DFT results

HCl-induced Ge–O bond rupture in the germanium model cluster GeH(GeH$_{3}$)$_{2}$–OH in aqueous media, 1 M pre-complexed etchant, +3 explicit H2O, associative route
functional: PBE0-D3(BJ)/SMD//B3LYP-D4
remark: this method missed its lab check
reactant-complex free energy at 25 °C, referenced to the free reactants: 4.3 kJ mol⁻¹
relative Gibbs free energy of TS1 (Ge-Cl bond forming and 2 H transfers, 25 °C, separated reactants set to zero): 22.1 kJ mol⁻¹
G(adduct intermediate) − G(separated reactants) at 25 °C: -2.3 kJ mol⁻¹
product-complex free energy at 25 °C, referenced to the free reactants: -5.1 kJ mol⁻¹

aqueous cleavage of the Si-Si bond of SiH2-SiH2 in the ring SiH2(SiH2)5 (a cluster model of amorphous silicon) by water, associative pathway in pure water, 3 extra explicit H2O
functional: PBE0-D3(BJ)/SMD//B3LYP-D4
remark: this method missed its lab check
reactant-complex free energy at 25 °C, referenced to the free reactants: 20.8 kJ mol⁻¹
Gibbs energy change from the separated reactants to the first intermediate (adduct) at 25 °C: 108.6 kJ mol⁻¹
free energy of the second transition state (Si–Si bond breaking) with respect to the isolated reactants at 25 °C: 122.4 kJ mol⁻¹
Gibbs free energy of the second intermediate (bond cleaved, new group on the central atom) relative to the separated reactants at 25 °C: 106.5 kJ mol⁻¹
product-complex free energy at 25 °C, referenced to the free reactants: -20.5 kJ mol⁻¹

the aqueous cleavage of the Si-O bond of Si(CH3)(OH)2-OSiH3 (a cluster model of a low-k organosilicate) by water, 3 further explicit waters, in pure water, associative path
functional: ωB97M-V/C-PCM//B3LYP-D4
remark: this method missed its lab check
reactant-complex free energy at 25 °C, referenced to the free reactants: 11.5 kJ mol⁻¹
G(adduct intermediate) − G(separated reactants) at 25 °C: 113.4 kJ mol⁻¹
product-complex free energy at 25 °C, referenced to the free reactants: 26.9 kJ mol⁻¹

aqueous cleavage of the Si-N bond of SiH3-NHSiH3 (a cluster model of hydrogen-rich nitride or polysilazane) by F⁻, 3 added explicit waters, c(etchant) = 1 mol/L, along the associative path
functional: LC-ωPBE-D3(BJ)/SMD//B3LYP-D4
remark: this method missed its lab check
reactant-complex free energy at 25 °C, referenced to the free reactants: 24.4 kJ mol⁻¹
relative Gibbs energy of TS1 (Si-F formation, 25 °C, separated reactants taken as zero): 50.0 kJ mol⁻¹
Gibbs energy change from the separated reactants to the first intermediate (adduct) at 25 °C: 45.1 kJ mol⁻¹
relative Gibbs energy of TS2 (hydrogen transfer, 25 °C, separated reactants as zero): 66.8 kJ mol⁻¹
G(INT2, adduct) − G(separated reactants) at 25 °C: 54.7 kJ mol⁻¹
product-complex free energy at 25 °C, referenced to the free reactants: 20.0 kJ mol⁻¹

cleavage of the Si-N bond in Si(NHSiH$_{3}$)F$_{2}$-NHSiH$_{3}$ (a Si3N4 model cluster) by aqueous F⁻, 3 added explicit waters, c(etchant) = 1 mol/L, along the associative path
functional: ωB97M-V/C-PCM//B3LYP-D4
remark: this method missed its lab check
reactant-complex free energy at 25 °C, referenced to the free reactants: 24.5 kJ mol⁻¹
G$_{rel}$ of the Si–O bond-forming, H-transfer transition state TS1 (25 °C, zero at separated reactants): 42.8 kJ mol⁻¹
Gibbs energy change from the separated reactants to the first intermediate (adduct) at 25 °C: 9.5 kJ mol⁻¹
G(TS2, 2 H transfers) − G(separated reactants) at 25 °C: 45.3 kJ mol⁻¹
G(INT2, adduct) − G(separated reactants) at 25 °C: 8.2 kJ mol⁻¹
free-energy change at 25 °C on going from the isolated reactants to the third transition state (formation of the Si-F bond): 44.5 kJ mol⁻¹

aqueous-phase attack of the H$_{2}$PO$_{4}$⁻ ion that cleaves the Si–N bond of Si(NHSiH$_{3}$)$_{2}$F-NHSiH$_{3}$ (a cluster representing silicon nitride), 3 added explicit waters, c(etchant) = 1 mol/L, along the associative path
functional: r²SCAN-D4/SMD//B3LYP-D4
remark: this method missed its lab check
reactant-complex free energy at 25 °C, referenced to the free reactants: 13.6 kJ mol⁻¹
relative Gibbs energy of TS1 (Si-O formation, 25 °C, separated reactants taken as zero): 35.1 kJ mol⁻¹
Gibbs energy change from the separated reactants to the first intermediate (adduct) at 25 °C: 13.0 kJ mol⁻¹
relative Gibbs energy of TS2 (hydrogen transfer, 25 °C, separated reactants as zero): 20.2 kJ mol⁻¹
G(INT2, adduct) − G(separated reactants) at 25 °C: -3.8 kJ mol⁻¹
relative Gibbs energy of TS3 (Si-N scission, 25 °C, separated reactants = 0): -1.4 kJ mol⁻¹

Hf–O bond cleavage in Hf(OH)$_{3}$-OHf(OH)$_{3}$ (a cluster model of HfO$_{2}$) by OH⁻ in aqueous solution, 1 further explicit water, etchant at 1 mol/L, hydrolysis
functional: r²SCAN-D4/SMD//B3LYP-D4
remark: this method missed its lab check; includes the metal's uptake of water; the metal may hold too few waters; with so few waters the separated reactants lie too high, so the etchant seems too reactive; forms with a further bridge, which can be much lower, were left out
reactant-complex free energy at 25 °C, referenced to the free reactants: -101.7 kJ mol⁻¹
ΔG(separated reactants → TS) at 25 °C for Hf–O rupture: -50.1 kJ mol⁻¹
product-complex free energy at 25 °C, referenced to the free reactants: -52.9 kJ mol⁻¹

the aqueous cleavage of the Si-N bond of Si(OH)2-NH in the ring Si(OH)2NH(SiH2NH)2 (a cluster model of silicon nitride) by H3PO4, 3 further explicit waters, etchant at 1 mol/L, associative path
functional: LC-ωPBE-D3(BJ)/SMD//B3LYP-D4
remark: this method missed its lab check
reactant-complex free energy at 25 °C, referenced to the free reactants: 12.1 kJ mol⁻¹
relative Gibbs energy of TS1 (Si-O formation, 25 °C, separated reactants taken as zero): 28.1 kJ mol⁻¹
Gibbs energy change from the separated reactants to the first intermediate (adduct) at 25 °C: 3.1 kJ mol⁻¹
G(INT2, adduct) − G(separated reactants) at 25 °C: 8.5 kJ mol⁻¹
relative Gibbs energy of TS2 (hydrogen transfer, 25 °C, separated reactants as zero): 8.8 kJ mol⁻¹
ΔG(INT3, adduct) vs. separated reactants at 25 °C: 7.0 kJ mol⁻¹

the aqueous cleavage of the Si-O bond of Si(OSiH3)2(OH)-OSiH3 (a cluster model of SiO2) by water (helped by H2SO4), 3 further explicit waters, etchant at 1 mol/L, its parts already together, associative path
functional: LC-ωPBE-D3(BJ)/SMD//B3LYP-D4
remark: this method missed its lab check
reactant-complex free energy at 25 °C, referenced to the free reactants: 31.7 kJ mol⁻¹
relative Gibbs energy of TS1 (Si-O formation, 25 °C, separated reactants taken as zero): 74.2 kJ mol⁻¹
Gibbs energy change from the separated reactants to the first intermediate (adduct) at 25 °C: 69.4 kJ mol⁻¹
G(INT2, adduct) − G(separated reactants) at 25 °C: 62.6 kJ mol⁻¹
TS3 free energy vs. free reactants (H transfer with Si-O bond rupture, 25 °C): 70.0 kJ mol⁻¹
product-complex free energy at 25 °C, referenced to the free reactants: 43.8 kJ mol⁻¹

the aqueous cleavage of the Si-O bond of Si(OSiH3)3-OH (a cluster model of SiO2) by HF with HCl, 3 further explicit waters, etchant at 1 mol/L, its parts already together, associative path
functional: r²SCAN-D4/SMD//B3LYP-D4
remark: this method missed its lab check
reactant-complex free energy at 25 °C, referenced to the free reactants: 20.4 kJ mol⁻¹
G$_{rel}$ of the Si–F bond-forming, H-transfer transition state TS1 (25 °C, zero at separated reactants): 61.8 kJ mol⁻¹
Gibbs energy change from the separated reactants to the first intermediate (adduct) at 25 °C: 42.6 kJ mol⁻¹
G(INT2, adduct) − G(separated reactants) at 25 °C: 43.6 kJ mol⁻¹
ΔG(INT3, adduct) vs. separated reactants at 25 °C: 40.7 kJ mol⁻¹
ΔG(separated reactants → adduct Int4) at 25 °C: 36.8 kJ mol⁻¹

aqueous cleavage of the Si-O bond of Si(CH3)(OH)2-OSiH3 (a cluster model of a low-k organosilicate) by water (helped by F⁻), 3 added explicit waters, c(etchant) = 1 mol/L, along the associative path
functional: ωB97M-V/C-PCM//B3LYP-D4
remark: this method missed its lab check
reactant-complex free energy at 25 °C, referenced to the free reactants: 7.9 kJ mol⁻¹
relative Gibbs energy of TS1 (Si-O formation, 25 °C, separated reactants taken as zero): 70.5 kJ mol⁻¹
G(adduct intermediate) − G(separated reactants) at 25 °C: 63.8 kJ mol⁻¹
G$_{rel}$ of transition state 2 (H transfer and Si–O bond rupture, 25 °C, zero at the isolated reactants): 93.0 kJ mol⁻¹
product-complex free energy at 25 °C, referenced to the free reactants: 17.0 kJ mol⁻¹

SiF$_{3}$-OB(OH)$_{2}$ + HF reaction in water (Si–O cleavage, borosilicate glass cluster model), 3 added explicit waters, c(etchant) = 1 mol/L, along the associative path
functional: r²SCAN-D4/SMD//B3LYP-D4
remark: this method missed its lab check
reactant-complex free energy at 25 °C, referenced to the free reactants: 21.7 kJ mol⁻¹
G$_{rel}$ of the Si–F bond-forming, H-transfer transition state TS1 (25 °C, zero at separated reactants): 24.2 kJ mol⁻¹
Gibbs energy change from the separated reactants to the first intermediate (adduct) at 25 °C: -11.3 kJ mol⁻¹
G$_{rel}$ of the second TS (H transfer and Si–O bond formation, 25 °C, zero at the isolated reactants): 15.9 kJ mol⁻¹
G(INT2, adduct) − G(separated reactants) at 25 °C: -3.6 kJ mol⁻¹
ΔG(INT3, adduct) vs. separated reactants at 25 °C: -12.7 kJ mol⁻¹